## the Si vacancy on Si-terminated W5Si3-type W5Si3(101), top atoms shifted to the lowest form found in the cut's own cell
DFT-PBEsol results
remark: the same calculation in r2SCAN missed its lab check on pure metals' adatoms; a lower form of the defect may exist
migration barrier (along [-1-11]): 1.98 eV
activation energy of diffusion, formation plus migration (along [-1-11], stoichiometric crystal at 300 °C): 2.57 eV

## Ir (fcc) sigma-3 (112)[1-10] symmetric tilt grain boundary containing W, one impurity atom per 0.72 nm²
RPBE results
remark: only its sign in r2SCAN was checked against measurements
Rice-Wang change in the work of separation per solute atom (negative if embrittling) (solute at its most stable site on either fracture surface): -0.26 eV

## the reaction TaH* + H* → Ta* + H2* on Si-terminated TaSi2(10-12)
rev-vdW-DF2 results
remark: this method puts whole depositions too far uphill; the surface itself rearranges
reaction energy (each species adsorbed separately): 0.90 eV

## aqueous cleavage of the Si-O bond of Si(OH)F2-OSiH3 (a cluster model of SiO2) by water (helped by acetic acid), 1 M etchant, 3 more waters treated explicitly, associative channel
PBE0-D3(BJ)/SMD//B3LYP-D4 results
remark: this method missed its lab check
Gibbs energy barrier at 25 °C (largest rise from the reactants or any minimum reached first): 40.8 kJ/mol
log10 of the Eyring rate per bond in s⁻¹ (25 °C, 1 mol/L of etchant): 5.6